First-principles data

## gaseous Se(OH)(OiPr)⁺, doublet, cation of: hydroxo(isopropoxo)selenium
ωB97X-D3(BJ) results
remark: the ion is at best metastable
shortest Se-O distance (center to ligand): 1.673 Å
longest Se-O distance (center to ligand): 1.729 Å
O-Se-O angle: 100 degrees